Simulation summary

We ran SCAN+rVV10 on TiCrAl$_6$ intermetallic (P4/mmm) and found that its electronic DOS in a window of about ±0.4 eV centered on the Fermi energy is 0.360 states/eV per atom, its spin polarization near E$_F$ is -27.46 % and its largest single-site spin moment (m$_{max}$) is 2.931 μB.
We ran r2SCAN+D3(BJ)-ATM on the point defect V$_{\mathrm{Nb}}^{×}$ in TiMo$_2$NbC$_4$ (titanium molybdenum niobium carbide) (P$\bar{1}$) (supercell size: 32 atoms) and found that its electronic DOS in a window of about ±0.4 eV centered on the Fermi energy is 0.324 states/eV per atom.
We ran HSE06 on the point defect Nb$_{\mathrm{Hf}}$ in HfTi$_5$N$_5$ (hafnium titanium nitride) (C2/m) (1/4 substitution) and found that its electronic DOS in a window of about ±0.4 eV centered on the Fermi energy is 0.359 states/eV per atom.
We ran r²SCAN on AlInPSb (P3m1) and found that its electronic DOS in a window of about ±0.4 eV centered on the Fermi energy is 0.061 states/eV per atom.